First-principles data

r2SCAN on HSE06 geometries run on wurtzite ZnO (P63mc), Pt on Zn's site, charge +2, spin 1, about C3v symmetry, nucleus: Zn with 4 O at 1.92 to 2.07 Å, 3.04 Å from the atom with the most spin, mean of 3 alike (remark: the ground state is unsure; the isotropic part lacks core polarization) finished: isotropic hyperfine coupling constant of ⁶⁷Zn = -2.85 MHz, Zn-67 anisotropic HFCC A_dip (A∥ = A_iso + 2A_dip) = 0.06 MHz
DD-PBE0 on HSE06 geometries run on IGZO (InGaZnO4) (P2/m), N substitutional on O neighboring a vacant O site, Ga and Zn ordered in rows, charge 0, spin 1/2, on the O site with 2 Ga and 2 Zn at a mean 1.99 Å and the O site with 2 Ga and 2 Zn at a mean 2.03 Å, about C1 symmetry, nucleus: Zn with 4 O at 1.96 to 2.17 Å, 3.32 Å from the atom with the most spin (remark: this charge is never the stable one; the isotropic part lacks core polarization) finished: isotropic hyperfine coupling constant of ⁶⁷Zn = 87.5 MHz, Zn-67 anisotropic HFCC A_dip (A∥ = A_iso + 2A_dip) = 4.48 MHz